First-principles data

| Formula | System | Theory | Remark | Core-level In 3d5/2 binding energy (from the vacuum level of the adsorbate-free surface, calibrated to one measured line) [eV] |
|---|---|---|---|---|
| bare (111) surface of cubic bixbyite In2O3 | surface In atom (bonded to 5 O, and to Cl of the adsorbate; 0.8 Å below the adsorbate-free surface's top heavy atom) beside reacted HfCl4 (split into Cl3Hf (on In and O) and Cl (on In)), adsorbate coverage of 0.56 per nm² | PBEsol ΔSCF on r2SCAN+rVV10 geometries | its lab check passed, but had no case like this; its calibration, in a metal, may not carry over; other products may be lower | 449.25 |
| clean InP(110) surface | surface In atom (bonded to 3 P, and to O of the adsorbate; 0.2 Å below the adsorbate-free surface's top heavy atom) beside the adsorbed product of the step MeOH → OMe* + H* (MeOH dissociates at a bond to H), adsorbate coverage of 0.68 per nm² | HSE06 ΔSCF on r2SCAN+rVV10 geometries | its lab check passed, but had no case like this; its calibration, in a metal, may not carry over; the product may have lower forms | 448.86 |